Calculated properties

Task: estimate the r²SCAN result for Mn2SiN3 (Cc).
Answer: density 4.62 g/cm³, cohesive energy 5.06 eV/atom and states at Fermi level 0.167 per eV per atom

Q: What does r²SCAN give for hexagonal Co2TiSi3 (P6/mmm)?
A: The density is 5.63 g/cm³, the energy above competing phases is 240 meV/atom, the cohesive energy is 5.06 eV/atom and the states at Fermi level is 0.54 per eV per atom.

Task: estimate the r²SCAN+U result for NaMoO2 (R-3m).
Answer: density 5.35 g/cm³ and energy above competing phases -82 meV/atom

Measurements on Ba3Cr2O8 (R-3m) find a density of 5.25 g/cm³ (hexagonal, 298 K).
Task: estimate the r²SCAN result for Ba3Cr2O8 (R-3m).
Answer: density 5.25 g/cm³, energy above competing phases -35 meV/atom and cohesive energy 5.48 eV/atom

Task: estimate the r²SCAN result for orthorhombic TaZn3O3F5 (Pmm2).
Answer: density 6.26 g/cm³, energy above competing phases 8 meV/atom and cohesive energy 4.77 eV/atom

Task: estimate the r²SCAN result for hexagonal Pt2Pd3Cs4 (P63/mmc).
Answer: density 6.85 g/cm³, cohesive energy 2.83 eV/atom and states at Fermi level 1.15 per eV per atom

Q: What does GGA-PBE give for Ta2W (Fd-3m)?
A: The density is 16.69 g/cm³, the energy above competing phases is 435 meV/atom, the cohesive energy is 7.83 eV/atom and the states at Fermi level is 0.53 per eV per atom.

Q: What does rev-vdW-DF2 give for NiAs-type SnCu (P63/mmc)?
A: The density is 7.97 g/cm³ and the states at Fermi level is 0.33 per eV per atom.

Task: estimate the r²SCAN result for monoclinic CuAuSe2O6 (P21/c).
Answer: density 6.40 g/cm³, energy above competing phases 62 meV/atom and cohesive energy 3.52 eV/atom

Task: estimate the r²SCAN result for rhombohedral CaPtC2N2 (R-3m).
Answer: density 4.79 g/cm³, energy above competing phases 318 meV/atom, cohesive energy 5.79 eV/atom and states at Fermi level 0.09 per eV per atom

As measured, SbSeBr (Pnma) has a density of 5.57 g/cm³ (298 K, X-ray).
Q: What does optB86b-vdW give for orthorhombic antimony selenobromide (SbSeBr) (Pnma)?
A: The density is 5.40 g/cm³ and the energy above competing phases is -41 meV/atom.

Task: estimate the r²SCAN result for Ta2TcRu (Fm-3m).
Answer: density 14.75 g/cm³, cohesive energy 7.59 eV/atom and states at Fermi level 0.68 per eV per atom

Task: estimate the r²SCAN+rVV10 result for orthorhombic TiSi2S4Br3 (Imma).
Answer: density 2.92 g/cm³ and cohesive energy 4.13 eV/atom

Q: What does r²SCAN+rVV10 give for trigonal ScLu2RbO5 (P3m1)?
A: The density is 7.16 g/cm³, the energy above competing phases is 59 meV/atom and the cohesive energy is 6.62 eV/atom.

Q: What does r²SCAN+rVV10 give for tetragonal lutetium oxychloride (LuOCl) (P4/nmm)?
A: The density is 7.93 g/cm³ and the cohesive energy is 6.32 eV/atom.

Task: estimate the r²SCAN result for monoclinic MoNaNF3 (Cc).
Answer: density 3.77 g/cm³, energy above competing phases 152 meV/atom and cohesive energy 4.49 eV/atom